rSCAN run on GaIn5Te3Se3, sheet finished: CBM depth below vacuum = 4.10 eV
r2SCAN+rVV10 run on GaBP2 (P-4m2, #115), (100) surface plane, 12.3 Å film finished: CBM depth below vacuum = 4.84 eV
GGA-PBE run on phenacite-type germanium nitride, (0001) surface plane, 7.7 Å film finished: CBM depth below vacuum = 5.05 eV
LDA run on SnHfO4 (Cmmm, #65), (100) surface plane, 6.7 Å film finished: CBM depth below vacuum = 6.12 eV
LDA run on InBNSb (R3m, #160), (11-20) surface plane, 3.6 Å film finished: CBM depth below vacuum = 3.56 eV
GGA-PBEsol run on NaBiS2 (R-3m), (11-20) surface, 4.0 Å film finished: CBM depth below vacuum = 2.58 eV
LDA run on Al2NP (P3m1, #156), (11-20) surface plane, 3.5 Å film finished: CBM depth below vacuum = 3.28 eV
LDA run on α-potassium bifluoride, (100) surface plane, 8.2 Å film finished: CBM depth below vacuum = 1.61 eV
HSE run on Sn3SeS5 (R3, #146), sheet, 2 layers (remark: doubtful) finished: CBM depth below vacuum = 5.12 eV
AM05 run on rock salt lead sulfide, (001) surface plane, 15.0 Å film finished: CBM depth below vacuum = 3.51 eV; vs expt.: PbS (Fm-3m): electron affinity = 4.6 eV (300 K)
LDA run on silica, (0001) film, about 13 Å thick finished: CBM depth below vacuum = 4.90 eV
HSE run on CaRb2H4, (001) film, about 15 Å thick finished: CBM depth below vacuum = 0.72 eV